Simulation summary

When NbZr2TiSi4 (Pm) is calculated with SevenNet-0 (machine-learned potential), the ΔHf is -0.83 eV/atom.